Calculated properties

1. Co₃NiSi₈ (Fmmm), Fe_Co defect (site 2 of 2), 1/6 substitution: r²SCAN+rVV10 near-Fermi-level density of states (DOS, window half-width ≈ 0.4 eV) 0.308 states/eV per atom
2. Ti₂AlN (Cmcm), (101̄0) biaxial strain ε∥ = -0.5%, ordered-cell indexing: PBE near-Fermi-level density of states (DOS, window half-width ≈ 0.4 eV) 0.438 states/eV per atom
3. MgW(100) slab (Cmmm), 10.1 Å thin film: LDA calculated bandgap 0.0 eV
4. PbGeCSi(112̄0) slab (P3m1), 7.6 Å thin film: LDA ionization potential (IP) 4.7 eV